Computed values

Pt3W [I4/mmm, #139], (100)-oriented surface, d_slab = 5.9 Å by PBE -> work function 5.26 eV